We ran evGW0@r²SCAN on SbInO3 (Pnma) (shear strain of +1.2% between the [010] and [001] directions) and found that its calculated smallest direct gap is 3.221 eV.

When AgAcTeO6 (P312) is calculated with rSCAN (remark: doubtful: a missing or small moment may come from starting with too little spin, or none), the calculated energy band gap is 0.00 eV.